According to r²SCAN on r²SCAN+rVV10 geometries, a surface Ru atom (bonded to 9 Ru, and to 2 C of the adsorbate; level with the adsorbate-free surface's top heavy atom; one of 2 alike) beside intact adsorbed pyridine on bare Ru(0001) (coverage 0.99 per nm²) has a Bader charge of Ru (ground state) of 0.09 e and a Bader charge of Ru (with the core hole, counting its charge) of -0.20 e.